Simulation summary

1. CsCl-type caesium auride, +1% uniaxial strain along [110]: PET-OMAD-S (machine-learned potential) strain energy Es 0.225 meV per atom, axial stress under uniaxial loading (tensile positive) 0.209 GPa
2. rhombohedral AlCu2Ir (R3m): r2SCAN cell volume per atom 13 Å³/atom
3. GeSb2Se4 (R3m): vdW-DF-C09 enthalpy of formation -0.3 eV/atom
4. rhombohedral MnPd2Co2 (R3m): PET-OMat-S (machine-learned potential) (remark: without LO-TO splitting) highest optical phonon frequency at Γ 266 cm-1
5. trigonal ordered In0.5Ga0.375Al0.125N (P3m1): r2SCAN me* 0.09 m0
6. GaSiGe2 (P1), P1 order with 62% unlike pairs: LDA ρ 5.890 g/cc, average nearest-neighbour interatomic distance 2.535 Å, a-axis length 5.512 Å, b-axis length 7.048 Å, length of lattice vector c 7.056 Å
7. hexagonal AlB2N3 (P-6m2): r2SCAN+D4 DOS within ~0.4 eV of EF 0.069 states/eV per atom
8. orthorhombic Ti3NbO8 (Immm): PBEsol ρ 4.712 g/cc, average nearest-neighbour interatomic distance 1.963 Å, a-axis length 5.929 Å, b-axis length 6.559 Å, length of lattice vector c 6.607 Å, ⟨d⟩ from the Ti site to its 6 NNs 1.973 Å